First-principles data

compound  case  theory  remark  atomic binding energy to the surface, referenced to the atom in vacuum (positive if bound) [eV]
single Mo adatom on hydroxylated α-Al2O3(0001), with 15.3 bridging OH per nm²  adsorbed without reacting with the surface  rev-vdW-DF2  the same calculation in r2SCAN+rVV10 missed its lab check; rests on an intact structure that is metastable against reacting with the surface  0.52
one Al atom adsorbed on clean p(2×2)-reconstructed Ge(100) with asymmetric dimers  adsorbed without reacting with the surface  r²SCAN+rVV10  this method missed its lab check  3.00
single Pt adatom on Si(111), with one CH3 on each top Si atom  not restricted to non-reactive adsorption  HSE06+D3(BJ)//r²SCAN+rVV10  the same calculation in r2SCAN+rVV10 missed its lab check; includes a reaction with the surface  3.74
isolated Fe adatom on W(110)  adsorbed without reacting with the surface  r²SCAN+rVV10  this method missed its lab check  4.51
a single Au adatom on α-cristobalite SiO2(101) with 4.9 single silanols per nm²  unreacted with the surface  HSE06+D3(BJ)//r²SCAN+rVV10  the same calculation in r2SCAN+rVV10 missed its lab check  0.34
isolated Cu adatom on the bare TiN(100) surface  adsorbed without reacting with the surface  r²SCAN+rVV10  this method missed its lab check  1.95
single Cu adatom on bare C54-TiSi2(001)  not restricted to non-reactive adsorption  r²SCAN+rVV10  this method missed its lab check; may include a change of the surface itself; it reacts with the surface, and a lower structure may well be missing; the thin slab distorts; the surface is metastable, as it has a lower form  4.31
a single Rh adatom on bare cubic TaN(100), distorted  unreacted with the surface  RPBE  the same calculation in r2SCAN+rVV10 missed its lab check; a soft, vacancy-free slab, unlike the real crystal  3.85
a single Ni adatom on bare monoclinic HfO2(-111)  unreacted with the surface  rev-vdW-DF2  the same calculation in r2SCAN+rVV10 missed its lab check; rests on an intact structure that is metastable against reacting with the surface; the program warned about an electronic state  1.99
isolated Bi adatom on Ta(110)  adsorbed without reacting with the surface  RPBE  the same calculation in r2SCAN+rVV10 missed its lab check  3.61
single Co adatom on 4H-SiC(0001), with one H on each top Si atom  not restricted to non-reactive adsorption  r²SCAN+rVV10  this method missed its lab check; it reacts with the surface, and a lower structure may well be missing  2.37
isolated Pt adatom on Ti(0001)  adsorbed without reacting with the surface  RPBE  the same calculation in r2SCAN+rVV10 missed its lab check; the slab's magnetism may be an artefact  6.57
isolated Al adatom on the bare ZrN(100) surface  adsorbed without reacting with the surface  r²SCAN+rVV10  this method missed its lab check  3.57
a single In adatom on Ru(0001), with a full layer of H in fcc hollows  unreacted with the surface  RPBE  the same calculation in r2SCAN+rVV10 missed its lab check  1.90
single Nb adatom on 1L-MoS₂  adsorbed without reacting with the surface  r²SCAN+rVV10  this method missed its lab check  2.63
isolated Ru adatom on the bare InP(110) surface  not restricted to non-reactive adsorption  rev-vdW-DF2  the same calculation in r2SCAN+rVV10 missed its lab check; an atom lies within the surface; it reacts with the surface, and a lower structure may well be missing  4.93